{"compound": "free-standing TiO2(110) thin film (rutile, P42/mnm, 6 cation layers)", "system": "p(2×1), clean surfaces, 1 substitutional La at Ti sites with 1 F at O sites per 38 Å² cell, dopants in the surface cation layer", "method": "PBEsol on r2SCAN+rVV10 geometries", "remark": "not checked against measurements", "solution energy (taking up hexagonal La2O3 and HF and giving off rutile TiO2 and H2O) [eV per La]": -0.476, "change in vacuum-level offset upon doping (face nearer the dopants minus far face) [eV]": -2.54}
{"compound": "unsupported (111) nanosheet comprising 6 cationic layers of m-Hf0.5Zr0.5O2 (P21/c)", "system": "Hf and Zr in alternate planes, bare, doped with 1 La for Hf and 1 interstitial H per 49 Å² cell, dopants in the middle layers", "method": "r2SCAN+rVV10", "remark": "not checked against measurements", "solution energy relative to hexagonal La2O3, H2O and monoclinic HfO2 [eV per La]": 0.799, "magnitude of the doping-induced change in the vacuum-level step [eV]": 0.06}